compound	symmetry	case	method	remark	result	experimental value
AlBN2	Pm	+2.4% biaxial strain in the (001) plane	LDA	-	theoretical band-gap energy 1.71 eV	-
Ge3Hf3N8	P-6, #174	-	LDA	-	orientationally averaged effective hole mass (harmonic average) 1.297 m0	-
titanium carbide	P3m1, #156	-	vdW-DF-cx	doubtful: it includes the strain energy of another functional's geometry	formation energy from the elements 0.16 eV/atom	TiC (Fm-3m): formation enthalpy = -183.7 kJ/mol (298 K, composition close to stoichiometric)
NbZrHfN3	P-3m1, #164	(0001) plane strained biaxially by -1.5%	PBEsol	-	unit-cell edge length a 3.120 Å; c lattice constant 15.68 Å; volumetric mass density 10.16 g/cc; mean NN distance 2.209 Å; shortest N nearest-neighbour distance 2.193 Å; longest N–neighbour distance in the first coordination sphere 2.272 Å	-
Zn2SbI	P3m1, #156	-	PBE+D3(BJ)	doubtful	shear modulus (VRH average) 5.50 GPa; VRH-averaged elastic modulus E 15.52 GPa; c11 51.75 GPa; c12 46.01 GPa; c13 9.32 GPa; c33 44.89 GPa	-
YSc5N6	Pmmm	+1.6% biaxial strain in the (001) plane, other dimensions held	PBEsol	-	elastic strain energy 8.723 meV atom⁻¹; avg. in-plane stress (+ = tension) 7.486 GPa	-
SnIn2La	P4/mmm, #123	-	PET-MAD-S 1.6 (machine-learned potential)	-	lowest Γ-point phonon frequency excluding acoustic modes (imaginary reported as negative) 42.64 cm-1	-
GaPr3C	Pm-3m, #221	-	PBE	-	V/N 24.4 Å³/atom	-
ZnMgSi2N4	P2_1, #4	(001) plane strained biaxially by +1.5%	PBEsol+D3	-	theoretical lowest direct band-gap energy E_dir 3.923 eV	-
NbAlC2	P3m1, #156	-	PBEsol	-	formation energy from the elements 0.07 eV/atom	-
Bi2FeSe4	-	2D sheet, +6% in-plane biaxial strain	revPBE	-	theoretical band-gap energy 0.00 eV	-
WGeSiO6	P2	+3% uniaxial strain along [001]	r²SCAN	-	theoretical lowest direct band-gap energy E_dir 1.426 eV	-
NiLu2Si3	P-6m2, #187	-	PET-OMat-S (machine-learned potential)	-	formation energy from the elements -0.65 eV/atom	-
Si4GeSn3	P2, #3	-	GFN1-xTB (tight binding)	-	θ_D from the mean sound velocity 255.3 K	-
HgTi3	Pm-3n, #223	with the lattice vectors of Ti3Ir	PBE	-	electronic density of states near the Fermi level (within about 0.2 eV) 0.760 states/eV per atom	-
Sn2ZrBa3O9	P4/mmm, #123	-0.5% strain applied along the [001] axis	HSE06@PBE	-	theoretical band-gap energy 3.17 eV	-